Calculated properties

According to HSE, In₄Al₂P₃Sb₂As in R3, #146 (remark: doubtful: it includes the strain energy of another functional's geometry) has an excess enthalpy over a mechanical mixture of R3 In₄Al₂P₃As₃ and R3 In₄Al₂P₃Sb₃ of 7.806 meV/atom.